Simulation summary

Calculations on Sc<sub>2</sub>PCl<sub>2</sub> [#164] with r²SCAN+rVV10 yield a depth of a free layer's highest filled level below the vacuum's of 4.26 eV, a step in the vacuum level across a free layer of 0.00 eV, a calculated excess of a free layer's band gap over the crystal's of 0.00 eV, a net moment of a free layer of 0 μB per nm² and an exfoliation energy of 14.1 meV/Å².